{"formula": "(110)-oriented cubic Ba2EuO6Re surface", "sg": "Fm-3m, No. 225", "case": "8.9 Å thick film", "xc": "DFT-HSE06", "remark": "not the ground state", "net magnetization [Bohr magnetons per atom]": 0.80}
{"formula": "MnPdTe2", "sg": "R3m", "case": "sheet, 3 layers", "xc": "r²SCAN+rVV10", "net magnetization [Bohr magnetons per atom]": 0.95}
{"formula": "Ni7Al", "sg": "I4/mmm", "case": "(100) surface, 5.2 Å film", "xc": "DFT-PBEsol", "net magnetization [Bohr magnetons per atom]": 0.42}
{"formula": "tetragonal CoRuV2", "sg": "P4/mmm, No. 123", "xc": "LDA (VWN)", "net magnetization [Bohr magnetons per atom]": 0.57}
{"formula": "Al2NbRh", "case": "film, in (110) orientation,, thickness t ≈ 8 Å (ordered-cell indices), Co substitution at the outermost Al sites", "xc": "BLYP", "net magnetization [Bohr magnetons per atom]": 0.08}
{"formula": "Cu3GeO4", "case": "film, in (010) orientation,, thickness t ≈ 11 Å (ordered-cell indices), S substitution at the outermost O sites", "xc": "DFT-HSE06", "net magnetization [Bohr magnetons per atom]": 0.07}
{"formula": "tetragonal Fe4Mn", "sg": "I4/mmm, No. 139", "xc": "DFT-PBEsol", "net magnetization [Bohr magnetons per atom]": 1.87}
{"formula": "(110)-oriented cubic FeRu2Ta surface", "sg": "Fm-3m, No. 225", "case": "4.3 Å thick film", "xc": "vdW-DF2", "net magnetization [Bohr magnetons per atom]": 0.94}
{"formula": "(10-10)-oriented trigonal Co3GaTi2 surface", "sg": "P-3m1, No. 164", "case": "7.1 Å thick film", "xc": "r²SCAN+rVV10", "remark": "doubtful", "net magnetization [Bohr magnetons per atom]": 0.39}
{"formula": "rhombohedral Ba6N6ORu2", "sg": "R-3, No. 148", "xc": "r²SCAN+D3(BJ)", "net magnetization [Bohr magnetons per atom]": 0.15}
{"formula": "(11-20)-oriented rhombohedral CoCu2Ni surface", "sg": "R-3m, No. 166", "case": "3.7 Å thick film", "xc": "optB88-vdW", "net magnetization [Bohr magnetons per atom]": 0.56}
{"formula": "(110)-oriented monoclinic Ag2Cr2S6Sn surface", "sg": "C2/m, No. 12", "case": "10.3 Å thick film", "xc": "DFT-HSE06", "net magnetization [Bohr magnetons per atom]": 0.55}
{"formula": "(110)-oriented triclinic Cl6HgK2Mn surface", "sg": "P-1, No. 2", "case": "3.6 Å thick film", "xc": "DFT-PBEsol", "remark": "not the ground state", "net magnetization [Bohr magnetons per atom]": 0.50}
{"formula": "FeIn2Se4", "sg": "I-42m", "case": "(101) surface, 15.4 Å film", "xc": "DFT-PBEsol", "net magnetization [Bohr magnetons per atom]": 0.57}
{"formula": "PaCl4", "sg": "I41/amd", "case": "(110) surface, 8.8 Å film", "xc": "DFT-r2SCAN", "net magnetization [Bohr magnetons per atom]": 0.20}
{"formula": "CsS3V", "case": "film, in (100) orientation,, ≈10-Å-thick layer, indices in the ordered crystal's lattice basis", "xc": "DFT (LDA)", "net magnetization [Bohr magnetons per atom]": 0.00}
{"formula": "Fe4Pt5Ni4", "sg": "I4/m", "case": "(101) surface, 10.3 Å film", "xc": "DFT-PBEsol", "net magnetization [Bohr magnetons per atom]": 1.27}
{"formula": "GeRu2SiY", "case": "film, in (100) orientation,, ~8 Å thick, outermost Ru replaced by Fe", "xc": "SOGGA", "net magnetization [Bohr magnetons per atom]": 0.41}
{"formula": "AlCo3Pt2", "case": "film, in (110) orientation,, thickness ≈ 8 Å, indexed as {110} in the underlying tetragonal cell", "xc": "DFT-r2SCAN", "net magnetization [Bohr magnetons per atom]": 0.98}
{"formula": "orthorhombic FePt2V", "sg": "Pmmn, No. 59", "xc": "MVS", "remark": "doubtful", "net magnetization [Bohr magnetons per atom]": 0.42}
{"formula": "(110)-oriented tetragonal Co5NbSc4 surface", "sg": "P4/mmm, No. 123", "case": "8.7 Å thick film", "xc": "DFT-HSE06", "net magnetization [Bohr magnetons per atom]": 0.29}
{"formula": "orthorhombic CoMoO6Te", "sg": "P21212, No. 18", "xc": "rVV10", "remark": "not the ground state", "net magnetization [Bohr magnetons per atom]": 0.33}
{"formula": "tetragonal CoTi2", "sg": "I4/mmm, No. 139", "xc": "DFT-PBEsol", "remark": "doubtful: it relaxed to a cell whose proportions differ from the given one's by over 8%", "net magnetization [Bohr magnetons per atom]": 0.07}
{"formula": "(100)-oriented tetragonal Fe7Ir surface", "sg": "I4/mmm, No. 139", "case": "4.0 Å thick film", "xc": "r²SCAN+rVV10", "net magnetization [Bohr magnetons per atom]": 2.68}